tungsten molybdenum vanadium sulfide WMo₂VS₈ [Pmm2, no. 25], neutral v_Mo (site 2 of 2), cell size N_atoms = 24 | PBE+D3(BJ) | mean outward shift of the defect site's first shell of neighbours 0.000 Å | largest shift of a host atom 0.038 Å
H4Pb2CuO4Cl2 [P4mm], neutral Cl vacancy (4-fold site), 26-atom cell | PBEsol | mean outward shift of the defect site's first shell of neighbours -0.037 Å | largest shift of a host atom 0.111 Å
CuAl₃ intermetallic [P3̄m1, no. 164], neutral V_Al (next to 9 Al and 3 Cu), cell size N_atoms = 36 | PBEsol | mean outward shift of the defect site's first shell of neighbours -0.033 Å | largest shift of a host atom 0.041 Å
cubic magnesium germanide, neutral V_Ge, cell size N_atoms = 24 | PBEsol | mean outward shift of the defect site's first shell of neighbours -0.048 Å | largest shift of a host atom 0.048 Å
AgCd₂CCl [Pm, no. 6], neutral V_Cl, cell size N_atoms = 30 | PBE | mean outward shift of the defect site's first shell of neighbours -0.057 Å | largest shift of a host atom 0.681 Å
fcc copper, neutral V_Cu, cell size N_atoms = 27 | PBEsol | mean outward shift of the defect site's first shell of neighbours -0.025 Å | largest shift of a host atom 0.025 Å
ordered Si₀.₅Ge₀.₅ [Cm, no. 8], neutral V_Ge (site 3 of 4), -2% biaxial strain in the (112̄0) plane (cubic {110}), 32-atom supercell | PBEsol | mean outward shift of the defect site's first shell of neighbours -0.468 Å | largest shift of a host atom 0.850 Å
rock-salt LaSe [Fm-3m], neutral La vacancy, 32-atom cell | PBE | mean outward shift of the defect site's first shell of neighbours -0.022 Å | largest shift of a host atom 0.022 Å
HfAgGe [I4/mmm], neutral Ag-on-Ge antisite, 30-atom cell | PBEsol | mean outward shift of the defect site's first shell of neighbours 0.052 Å | largest shift of a host atom 0.083 Å
LaAlO3 [I4/mcm], neutral Al vacancy, 40-atom cell | PBE | mean outward shift of the defect site's first shell of neighbours 0.124 Å | largest shift of a host atom 0.168 Å
CoNiSi4 [Fddd], neutral Ni vacancy, 24-atom cell | PBE | mean outward shift of the defect site's first shell of neighbours -0.095 Å | largest shift of a host atom 0.112 Å
BiSb3Te6 [Cm], neutral Bi-on-Sb antisite (site 2 of 3), 30-atom cell | PBE+D3(BJ) | mean outward shift of the defect site's first shell of neighbours 0.047 Å | largest shift of a host atom 0.077 Å
Hf₃Nb₂CN₄ [R3̄m, no. 166], neutral V_N (next to 3 Hf and 3 Nb), cell size N_atoms = 40 | PBEsol | mean outward shift of the defect site's first shell of neighbours 0.019 Å | largest shift of a host atom 0.061 Å
sodium platinum boride NaPt₃B [P6/mmm, no. 191], neutral V_Na (20-fold site), cell size N_atoms = 30 | r2SCAN | mean outward shift of the defect site's first shell of neighbours -0.029 Å | largest shift of a host atom 0.347 Å
MgAg [R-3m], neutral Ag-on-Mg antisite, 32-atom cell | PBEsol | mean outward shift of the defect site's first shell of neighbours -0.030 Å | largest shift of a host atom 0.074 Å
Sn₂Si₄C₃Ge₃ [P3m1, no. 156], neutral Sn_Ge (site 2 of 3), cell size N_atoms = 36 | PBEsol | mean outward shift of the defect site's first shell of neighbours 0.124 Å | largest shift of a host atom 0.149 Å
gallium aluminum nitride Ga₂AlN₃ [P3m1, no. 156], neutral V_Ga (site 1 of 2), cell size N_atoms = 24 | PBE | mean outward shift of the defect site's first shell of neighbours 0.183 Å | largest shift of a host atom 0.197 Å
ordered Hf₀.₂₅Zr₀.₅Ti₀.₂₅N [Pmm2, no. 25], neutral Zr_Ti, cell size N_atoms = 32 | r2SCAN | mean outward shift of the defect site's first shell of neighbours 0.040 Å | largest shift of a host atom 0.042 Å
ordered Ta₀.₅Nb₀.₅C [P6̄m2, no. 187], neutral V_Nb, cell size N_atoms = 36 | PBEsol | mean outward shift of the defect site's first shell of neighbours 0.172 Å | largest shift of a host atom 0.185 Å
ordered MgSn₀.₅Si₀.₅O₃ [R3, no. 146], neutral Mg_Sn, cell size N_atoms = 40 | PBEsol | mean outward shift of the defect site's first shell of neighbours 0.011 Å | largest shift of a host atom 0.121 Å
6H-silicon carbide, neutral V_C (site 1 of 3), cell size N_atoms = 48 | PBE | mean outward shift of the defect site's first shell of neighbours 0.042 Å | largest shift of a host atom 0.068 Å
cadmium zinc telluride CdZn₂Te₃ [P3m1, no. 156], neutral V_Te (next to 4 Zn), cell size N_atoms = 24 | r2SCAN | mean outward shift of the defect site's first shell of neighbours -0.058 Å | largest shift of a host atom 1.097 Å
Fe₂Co₂PtNi intermetallic [P4mm, no. 99], neutral V_Ni, cell size N_atoms = 24 | PBE | mean outward shift of the defect site's first shell of neighbours -0.044 Å | largest shift of a host atom 0.079 Å
SnSiGe2 [I-42d], neutral Si-on-Ge antisite, under -3% of biaxial strain in the (001) plane, 32-atom cell | PBEsol | mean outward shift of the defect site's first shell of neighbours -0.035 Å | largest shift of a host atom 0.040 Å